DFT results

Cs1 Ge4 La1 Rh4 in #129
functional: r2SCAN
theoretical density: 7.36 g/cc
formation energy with respect to competing phases: 18 meV/atom
atomization energy per atom: 4.91 eV per atom
electronic DOS g(E<sub>F</sub>): 0.43 per eV per atom

Ba2 Ru1(0001) surface in #164
functional: PBE
surface energy γ: 0.07 J m-2

Ir1 Th2 in #191
functional: r2SCAN+rVV10
V/N: 29.6 Å³ per atom

MoS2: monolayer MoS2 with 4 O added, structure 56b78b
functional: PBEsol
energy relative to the starting structure: -0.61 eV

AuAl5S8 in F-43m
functional: HSE06
theoretical smallest direct gap: 2.17 eV

F1 N1 Zr1 in #113
functional: HSE06+D3
theoretical smallest direct gap: 3.76 eV
theoretical density: 5.65 g/cc
formation energy with respect to competing phases: 39 meV/atom

B2 Ce1 Os1 Ru2(100) surface in #65
functional: r2SCAN+rVV10
surface energy γ: 2.71 J m-2

Ga4 Na1(112) surface in #139
functional: r2SCAN
surface energy γ: 0.65 J m-2

carbon-doped hBN (C replacing B at (0,0), (1,1), (2,0) and N at (0,-1), (0,0), (1,1)) subjected to (+1, 0)% strain
functional: r2SCAN Berry phase and orbital centroids
difference dipole moment: 19.5 D

anti-K2NiF4-type Ba<sub>4</sub>Bi<sub>2</sub>O(001) surface
functional: HSE06, with the vacuum from r2SCAN+rVV10
ionization energy of the lowest-energy surface (HSE06): 3.66 eV
electron affinity (EA) from the HSE06 hybrid functional: 2.61 eV

4H polytype of SiC containing 10^19.4 Al dopant atoms/cm³ after 1800 °C growth in a 10^−1 bar hydrogen ambient with anion share 1 followed by annealing at 1200 °C
functional: HSE06 defect energies in mass action
remark: hydrogen from H2 or its compound with the anion, whichever gives it the lower chemical potential
log₁₀ of the hole density in cm⁻³: 18.21
common logarithm of the compensating charge per cubic centimetre: 15.34
supersaturation Δμ: -0.304 eV

Al2 S4 Sr1 in #122
functional: r2SCAN
V/N: 23.7 Å³ per atom